* Na2Mn2AsSb (space group P4mm): LDA largest spin moment on one atom 3.889 μB
* Al7YN8 (space group P4/mmm, no. 123), at 1.5 GPa: r²SCAN computed band gap 0.78 eV